First-principles data

crystal, space group, functional, remark, highest phonon wavenumber at q = 0 (without LO–TO splitting) [cm-1]
cubic platinum palladium silicide (PtPdSi), #216, DFT (r2SCAN), without LO-TO splitting, 326